Simulation summary

CaAlNi4 in F-43m | GGA-PBEsol | density of states within about 0.2 eV of the Fermi energy 0.751 states/eV per atom | isotropic shear modulus μ (Hill approximation) 52.07 GPa | Young's modulus (Voigt–Reuss–Hill average) 139.0 GPa | c11 197.8 GPa | c12 110.8 GPa | c44 58.71 GPa
ZnRb3F6 in P-1 | GGA-PBEsol | density of states within about 0.2 eV of the Fermi energy 0.909 states/eV per atom | isotropic shear modulus μ (Hill approximation) 5.74 GPa | Young's modulus (Voigt–Reuss–Hill average) 16.29 GPa | polycrystalline Poisson's ratio ν (Hill average) 0.419 | longitudinal sound velocity vl (polycrystalline) 3.205 km/s | aggregate shear-wave velocity VS 1.198 km/s
AuAg2 in I4/mmm, +1% biaxial strain parallel to (001) | MACE-MPA-0 (machine-learned potential) | cell volume per atom 18.1 Å3/atom
TiSi3O8 in C2/m | PET-OMAD-S (machine-learned potential) | cell volume per atom 8.5 Å3/atom
ZnNiPtTi in I-4m2 | r2SCAN meta-GGA (remark: doubtful: the average over energy may be far from the value at the Fermi level itself, and can even change the other way) | density of states within about 0.2 eV of the Fermi energy 0.436 states/eV per atom
SnKFI2 in P21/m, -1.5% biaxial strain parallel to (001) | rVV10 | E(ε) − E(0) 1.241 meV per atom | average in-plane stress (tensile positive) -0.430 GPa
In2AlPd9 in Immm | PET-MAD-S 1.6 (machine-learned potential) | aggregate shear-wave velocity VS 2.117 km/s | elastic Debye temperature θD 283.9 K
SnRhZrLi in F-43m, -2.25% biaxial strain parallel to (001) | LDA (VWN) | calculated Eg^dir 1.576 eV
NbNaS2 in P-6m2 | HSE03 | calculated Eg^dir 1.712 eV
AlZnMg in I4mm | MS-B86bl | cell volume per atom 17.5 Å3/atom
ScBaGeF in P4/nmm, +2% biaxial strain parallel to (110) | BEEF-vdW | cell volume per atom 26.8 Å3/atom
Ba2SnF6 in Immm | PBE0 | calculated Eg^dir 6.474 eV
FeBa2O3 in Immm | HISS (remark: doubtful: it relaxed to a cell whose proportions differ from the given one's by over 8%) | cell volume per atom 17.4 Å3/atom
RhZrTa4 in P4/mmm | r2SCAN meta-GGA | calculated electronic band gap 0.00 eV
ScCa2O3 in Immm | r2SCAN meta-GGA | total EPC strength λ 0.353 | electron mean free path (EMFP) at 300 K 6.915 nm
B4 zinc oxide, -1% biaxial strain parallel to (10-10) | mBJ | calculated electronic band gap 2.63 eV [experiment: unstrained ZnO (P63mc): band gap 3.4 eV (298 K)]
BaTeI in Immm | MVS | hole conductivity effective mass (directional harmonic mean) 1.336 m0
BaSrCa2P2O in I4mm, +0.5% uniaxial strain along [001] | HSE06 hybrid DFT | calculated electronic band gap 1.50 eV
BiNbO4 in Cmc21, +2.25% uniaxial strain along [010] | rVV10 | E(ε) − E(0) 1.881 meV per atom | σ_uniaxial (tensile > 0) 2.271 GPa
Zn3Cd2S4Se in Imm2 | GGA-PBEsol | effective mass of electrons 0.13 m0
Ta5Rh in P4/mmm | r2SCAN meta-GGA | heat of formation -0.20 eV per atom
TiWSiN in Pmm2 | PET-MAD-S 1.6 (machine-learned potential) | heat of formation -0.50 eV per atom
Ga3In3SbAs5 in Pmm2 | DFT-LDA (remark: doubtful: it includes the strain energy of another functional's geometry) | heat of formation -0.20 eV per atom
Rb3SeO4H in P-43m | revM06 | calculated Eg^dir 6.253 eV